{"formula": "bare TiN(100)", "case": "reaction MoOCl4 → MoOCl3* + Cl* at a full inhibitor layer of acetylacetone (enol) (bound by Hacac → C5H7O2* + ½ H2; 3.4 per nm²), less one molecule per cell,, 1.78 nm² cell, gas at 10 Pa", "xc": "transition-state theory on rev-vdW-DF2//r2SCAN+rVV10", "remark": "not checked against measurements; from a constrained structure, not a true saddle; its electronic state is in doubt; with estimated vibrations", "decadic logarithm of the rate coefficient in s⁻¹ for reaction out of the adsorbed state at 400 °C": 11.9, "log kb (base 10, backward reaction, s⁻¹) at 400 °C": 12.7, "log10 of forward reaction events per site per second at 400 °C, disregarding the reverse reaction": 4.1}